Simulation summary

When InAl₂As₂Bi [Pm] is calculated with SevenNet-0+D3(BJ) (machine-learned potential), the V/N is 27 A^3/atom.
When In₂B₂NSb₃ [P3m1] is calculated with PET-OMAD-S (machine-learned potential), the ΔHf is 0.3 eV atom⁻¹.